Simulation summary

Compound, Symmetry, Theory, Remark, Bulk over shear modulus, Longitudinal sound speed [km/s], Transverse sound speed [km/s], Mean sound speed [km/s], Debye temperature [K], Minimum lattice thermal conductivity [W/(m K)]
tetragonal MnTi4N5, "I4/mmm, tetragonal", r2SCAN, "metallic, and in good metals electrons carry most of the heat", 1.48, 9.61, 5.73, 6.34, 892, 2.6
olivine-type LiMgAsO4, -, r2SCAN, -, 1.52, 6.64, 3.93, 4.35, 587, 1.7
orthorhombic Hf2ZnB2, "Cmmm, orthorhombic", r2SCAN, "metallic, and in good metals electrons carry most of the heat", 1.26, 5.59, 3.47, 3.83, 485, 1.3
orthorhombic calcium metavanadate, "C222, orthorhombic", r2SCAN, -, 2.49, 4.98, 2.55, 2.85, 356, 0.98
triclinic K2GeSe3, "P-1, triclinic", r2SCAN+rVV10, -, 2.10, 2.90, 1.57, 1.75, 166, 0.34
hexagonal YZr2Cu6, "P6/mmm, hexagonal", r2SCAN, "metallic, and in good metals electrons carry most of the heat", 3.20, 4.57, 2.15, 2.42, 286, 0.78
Li2Po, Fm-3m, r2SCAN+rVV10, -, 1.43, 3.07, 1.85, 2.04, 209, 0.44
monoclinic V2Ga2Al7, "C2/m, monoclinic", r2SCAN, "metallic, and in good metals electrons carry most of the heat", 1.74, 6.62, 3.78, 4.20, 501, 1.3
MgHg4Te5, P3m1, r2SCAN+rVV10, -, 3.31, 2.88, 1.34, 1.51, 138, 0.29
monoclinic SrGa2Bi, "P21/m, monoclinic", r2SCAN+rVV10, "metallic, and in good metals electrons carry most of the heat", 2.30, 3.03, 1.59, 1.78, 178, 0.39
monoclinic Hf3CoSi3, "C2/m, monoclinic", r2SCAN, "metallic, and in good metals electrons carry most of the heat", 1.59, 5.53, 3.24, 3.59, 425, 1.1
SrTiF6, R-3, r2SCAN, -, 0.38, 2.21, 1.69, 1.81, 209, 0.47
monoclinic CaZn3F8, "Cm, monoclinic", r2SCAN, -, 2.88, 5.35, 2.61, 2.93, 370, 1.1
hexagonal Ir7Sn4B3, "P63/m, hexagonal", r2SCAN, "metallic, and in good metals electrons carry most of the heat", 2.54, 4.75, 2.41, 2.71, 326, 0.87
orthorhombic Ba4AsS2, "Cmcm, orthorhombic", r2SCAN+rVV10, -, 1.90, 3.61, 2.01, 2.23, 201, 0.39
hexagonal V2Cu3Sb4, "P63/mmc, hexagonal", r2SCAN, "metallic, and in good metals electrons carry most of the heat", 1.81, 4.68, 2.64, 2.93, 330, 0.79
Ba3CaLa2Cu6O13, Cm, r2SCAN, -, 2.22, 5.17, 2.74, 3.06, 376, 1.0
SrCoRhAs2, I-4m2, r2SCAN, "metallic, and in good metals electrons carry most of the heat", 2.12, 4.18, 2.25, 2.51, 278, 0.67
rhombohedral La6CoRh2Pd, "R3, rhombohedral", r2SCAN, "metallic, and in good metals electrons carry most of the heat", 3.17, 2.95, 1.39, 1.56, 151, 0.34
monoclinic Ca5SnS6, "C2/m, monoclinic", r2SCAN, -, 1.56, 6.12, 3.60, 3.99, 414, 0.90
monoclinic Y4Fe2InGe4, "C2/m, monoclinic", r2SCAN, "metallic, and in good metals electrons carry most of the heat", 1.53, 5.00, 2.95, 3.27, 357, 0.81
monoclinic WO2(SeO3), "Cc, monoclinic", r2SCAN, -, 1.53, 4.00, 2.37, 2.62, 324, 0.84
tetragonal TaAu4Zn5, "P4/mmm, tetragonal", r2SCAN, "metallic, and in good metals electrons carry most of the heat", 3.94, 3.75, 1.63, 1.84, 219, 0.62
Mn2Co2IrPtAl2, P-4m2, r2SCAN, "metallic, and in good metals electrons carry most of the heat", 2.02, 5.46, 2.98, 3.33, 422, 1.2
monoclinic Pr3CCl5, "C2/c, monoclinic", r2SCAN+rVV10, -, 2.33, 3.76, 1.97, 2.20, 221, 0.49
orthorhombic Sc5TiIn6, "Immm, orthorhombic", r2SCAN, "metallic, and in good metals electrons carry most of the heat", 1.62, 4.72, 2.75, 3.05, 325, 0.73
orthorhombic Sr2ZnSi, "Amm2, orthorhombic", r2SCAN, "metallic, and in good metals electrons carry most of the heat", 1.46, 4.24, 2.54, 2.81, 270, 0.54
orthorhombic AsTe3, "Cmmm, orthorhombic", r2SCAN+rVV10, "metallic, and in good metals electrons carry most of the heat", 4.53, 3.50, 1.45, 1.64, 160, 0.38
tetragonal CuAg4Au5, "P4/mmm, tetragonal", r2SCAN, "metallic, and in good metals electrons carry most of the heat", 4.57, 3.42, 1.41, 1.59, 185, 0.53
cubic Cu9In4, "P-43m, cubic", r2SCAN, "metallic, and in good metals electrons carry most of the heat", 2.22, 4.61, 2.45, 2.73, 334, 0.89
rhombohedral La2MnAl3, "R-3m, rhombohedral", r2SCAN, "metallic, and in good metals electrons carry most of the heat", 1.40, 4.98, 3.01, 3.33, 352, 0.77
rhombohedral Zr3Cr2Mn7, "R-3m, rhombohedral", r2SCAN, "metallic, and in good metals electrons carry most of the heat", 1.13, 5.23, 3.34, 3.67, 432, 1.0